At the DFT-r2SCAN level, Au-197 Mossbauer data on AuAg2Ba3 in Cmmm, #65 shows an electric quadrupole splitting at the gold nucleus of 0.06 mm/s.
At the DFT-r2SCAN level, the 193Ir Mössbauer spectrum of MgTa2Ir2 in P4/mbm shows an electric quadrupole splitting at the iridium nucleus of -1.44 mm/s, an electric field gradient (EFG) V_zz at iridium nuclei of -8.76 ×10²¹ V/m² and an EFG asymmetry (Ir) of 0.65.